First-principles data

Task: estimate the r2SCAN meta-GGA result for K substituting for Ba (9-fold site) in Ba3Al2Sn3 [P21/m] (1 in 12).
Answer: calculated energy gap between occupied and unoccupied states 0.000 eV

Task: estimate the HSE06 hybrid DFT result for selenium at the arsenic position (Se_As) (site 5 of 8) in ordered In0.125Ga0.375Al0.5As [Cm, #8] (1-in-24 replacement).
Answer: calculated energy gap between occupied and unoccupied states 0.000 eV

Q: What does r2SCAN meta-GGA give for O substituting for N (site 1 of 5) in Ga3Al3N5P [Cm] (1 in 15)?
A: The calculated energy gap between occupied and unoccupied states is 0.000 eV.

Task: estimate the r2SCAN+D3(BJ)-ATM result for a neutral Al vacancy (next to 2 As and 2 P) in Ga2Al2PAs3 [Cm] (32-atom cell).
Answer: calculated energy gap between occupied and unoccupied states 0.000 eV

Q: What does DFT (PBEsol) give for chlorine at the sulfur position (Cl_S) in a sheet of Ga2Mg2S2Se3 (25% Cl-doped)?
A: The calculated energy gap between occupied and unoccupied states is 0.000 eV.

Q: What does vdW-DF2 give for a neutral V vacancy in Cu3VS4 [I-42m] (32-atom cell)?
A: The calculated energy gap between occupied and unoccupied states is 0.000 eV.

Q: What does HSE06 hybrid DFT give for bismuth at the selenium position (Bi_Se) (site 1 of 6) in Cd2MgSe3 [P1, #1] (1-in-12 replacement)?
A: The calculated energy gap between occupied and unoccupied states is 0.000 eV and the maximum atom-resolved spin moment is 0.331 μB.

Q: What does HSE06 hybrid DFT give for a neutral vacancy on the phosphorus sublattice (V_P) in Ga6P2As3Sb [Pmm2, #25] (supercell size: 24 atoms)?
A: The calculated energy gap between occupied and unoccupied states is 0.000 eV.

Task: estimate the DFT-LDA result for mercury at the indium position (Hg_In) in ordered In0.5Ga0.5Se [Pmma, #51] (1-in-8 replacement).
Answer: calculated energy gap between occupied and unoccupied states 0.000 eV

Q: What does r2SCAN+rVV10 give for a neutral Al-on-Ga antisite (site 2 of 6) in Ga6AlN3P4 [R3m] (42-atom cell)?
A: The calculated energy gap between occupied and unoccupied states is 0.000 eV.

Task: estimate the DFT (PBEsol) result for tellurium at the sulfur position (Te_S) (next to 1 Ag, 2 Cr and 1 Ti) in TiCrAgS4 [I212121, #24] (1-in-16 replacement).
Answer: calculated energy gap between occupied and unoccupied states 0.000 eV

Q: What does r2SCAN meta-GGA give for As substituting for S in Ag2HgSnS2Se2 [Fmm2] (25% As)?
A: The calculated energy gap between occupied and unoccupied states is 0.000 eV.

Q: What does r2SCAN+D3(BJ)-ATM give for C substituting for O in Ca3SiO [Imma] (1 in 6) (remark: doubtful: the moment doesn't fit the electron count, so bands are partly filled on this k-mesh)?
A: The calculated energy gap between occupied and unoccupied states is 0.000 eV.

Task: estimate the DFT-LDA result for neutral antisite zinc on the mercury sublattice (Zn_Hg) (next to 1 S and 3 Se) in Zn2HgS2Se [P3m1, #156] (supercell size: 36 atoms).
Answer: calculated energy gap between occupied and unoccupied states 0.024 eV

Q: What does r2SCAN+rVV10 give for ruthenium at the silicon position (Ru_Si) in naquite (FeSi) (1-in-16 replacement) (remark: doubtful: the moment doesn't fit the electron count, so bands are partly filled on this k-mesh)?
A: The calculated energy gap between occupied and unoccupied states is 0.000 eV.

Task: estimate the SCAN0 result for antimony at the tellurium position (Sb_Te) in BaLi2SiTe4 [I-42m, #121] (1-in-16 replacement).
Answer: calculated energy gap between occupied and unoccupied states 1.587 eV, total spin moment m_s of the cell 1 μB and maximum atom-resolved spin moment 0.446 μB

Task: estimate the HISS result for bromine at the sulfur position (Br_S) (next to 2 Th) in ThCs2H2S4 [P-1, #2] (1-in-16 replacement).
Answer: calculated energy gap between occupied and unoccupied states 0.000 eV

Q: What does HSE06 hybrid DFT give for Ga substituting for Si in Zn2SiO4-V [Imma] (1 in 4)?
A: The calculated energy gap between occupied and unoccupied states is 0.000 eV.

Task: estimate the vdW-DF-cx result for a rhenium substitutional on selenium (site 2 of 2) in gamma-GaSe [R3m, #160] (1/14 substitution).
Answer: calculated energy gap between occupied and unoccupied states 0.162 eV

Q: What does DFT-LDA give for Sb substituting for Te (site 3 of 4) in MgCd5S2Te4 [P3m1] (1 in 12) (remark: doubtful: the moment doesn't fit the electron count, so bands are partly filled on this k-mesh)?
A: The calculated energy gap between occupied and unoccupied states is 0.000 eV.

Task: estimate the HSE06 hybrid DFT result for lithium at the cobalt position (Li_Co) in AlCoMn2 [F-43m, #216] (1-in-8 replacement) (remark: doubtful: the moment doesn't fit the electron count, so bands are partly filled on this k-mesh).
Answer: calculated energy gap between occupied and unoccupied states 0.000 eV, total spin moment m_s of the cell 66.77 μB and maximum atom-resolved spin moment 3.853 μB

Q: What does HSE06 hybrid DFT give for Ni substituting for Zn (site 1 of 2) in Mg3Cd2Zn2O7 [Cm] (1 in 6)?
A: The calculated energy gap between occupied and unoccupied states is 1.841 eV, the total spin moment m_s of the cell is 2 μB and the maximum atom-resolved spin moment is 1.716 μB.

Q: What does r2SCAN0 give for neutral antisite lithium on the niobium sublattice (Li_Nb) in NbLi3O4 [Pmn21, #31] (supercell size: 32 atoms)?
A: The calculated energy gap between occupied and unoccupied states is 4.392 eV, the total spin moment m_s of the cell is 4 μB and the maximum atom-resolved spin moment is 0.921 μB.

Q: What does HSE06 hybrid DFT give for europium at the yttrium position (Eu_Y) in RhYSr3O6 [R-3c, #167] (1-in-4 replacement)?
A: The calculated energy gap between occupied and unoccupied states is 2.636 eV, the total spin moment m_s of the cell is 6 μB and the maximum atom-resolved spin moment is 5.969 μB.

Task: estimate the r2SCAN+D3(BJ)-ATM result for copper at the zinc position (Cu_Zn) in Ta2ZnN4 [I41/amd, #141] (1-in-4 replacement) (remark: doubtful: the moment doesn't fit the electron count, so bands are partly filled on this k-mesh).
Answer: calculated energy gap between occupied and unoccupied states 0.000 eV

Task: estimate the r2SCAN+rVV10 result for a neutral Br vacancy in NaO2Br [P21/c] (32-atom cell).
Answer: calculated energy gap between occupied and unoccupied states 0.000 eV

Task: estimate the r2SCAN+D3(BJ) result for antimony at the sulfur position (Sb_S) (next to 4 Cd) in ordered Cd0.75Hg0.25S [P-4m2, #115] (1-in-16 replacement).
Answer: calculated energy gap between occupied and unoccupied states 0.000 eV

Task: estimate the SCAN+rVV10 result for Mn substituting for Cu in SrCu4Sn [F-43m] (1 in 16) (remark: doubtful: the moment doesn't fit the electron count, so bands are partly filled on this k-mesh).
Answer: calculated energy gap between occupied and unoccupied states 0.000 eV

Task: estimate the DFT (PBEsol) result for Sb substituting for Zn (site 2 of 2) in Cd2Hg3Zn3Te8 [P-4] (1 in 6).
Answer: calculated energy gap between occupied and unoccupied states 0.000 eV and calculated largest energy gap near the Fermi level 0.201 eV

Q: What does rVV10 give for lead at the antimony position (Pb_Sb) (site 3 of 3) in Sb2Se [P-3m1, #164] (1-in-24 replacement)?
A: The calculated energy gap between occupied and unoccupied states is 0.000 eV.

Q: What does DD-r2SCANH give for a neutral Ca-on-I antisite in KCa2O6I [R3] (40-atom cell)?
A: The calculated energy gap between occupied and unoccupied states is 1.515 eV, the total spin moment m_s of the cell is 5 μB and the maximum atom-resolved spin moment is 1.009 μB.

Task: estimate the DFT (PBEsol) result for strontium at the barium position (Sr_Ba) in Ga4Ru4Ba3 [I-43m, #217] (8.33% Sr-doped).
Answer: calculated energy gap between occupied and unoccupied states 0.000 eV